Simulation summary

According to HSE06 hybrid DFT, a pair made of a Ti dopant on a Si site and a H interstitial in 4H-SiC (P6₃mc, no. 186) (4H polytype, charge 0, spin 1/2, on the quasi-cubic site of Si, about Cs symmetry, nucleus: C with 4 Si at 1.89 to 1.91 Å, 5.15 Å from the atom with the most spin) (remark: this charge is never the stable one) has an isotropic ¹³C hyperfine coupling a of 8.39 MHz, an axial ¹³C hyperfine coupling b (A∥ = a + 2b) of 1.03 MHz, a net spin on the atom (in its Voronoi cell) of 0.010 electrons, a net s spin on the atom (in its PAW sphere) of 0.001 electrons and a net p spin on the atom (in its PAW sphere) of 0.005 electrons.
According to DD-PBE0 on HSE06 geometries, a pair made of a substitutional Mg impurity and a substitutional Sn impurity in cubic diamond (C) (charge +2, spin 1, about C3v symmetry, nucleus: C with 3 C at 1.49 to 1.62 Å, 1 Mg at 1.87 Å and 1 Sn at 2.29 Å, 3.1 Å from the atom with the most spin, mean of 3 alike) (remark: probably depends on the cell's size) has an isotropic ¹³C hyperfine coupling a of 19.1 MHz, an axial ¹³C hyperfine coupling b (A∥ = a + 2b) of 9.78 MHz and a net spin on the atom (in its Voronoi cell) of 0.158 electrons.
At the r2SCAN on HSE06 geometries level, C on Al's site next to Zn on Al's site in alpha-Al2O3 (R-3c) (charge +2, spin 1, about C1 symmetry, nucleus: C with 3 O at 1.28 to 1.30 Å, part of the defect, 2.81 Å from the atom with the most spin) (remark: in a test radical the isotropic part was over 25% off the all-electron value) shows an isotropic ¹³C hyperfine coupling a of -0.03 MHz and an axial ¹³C hyperfine coupling b (A∥ = a + 2b) of 0.45 MHz.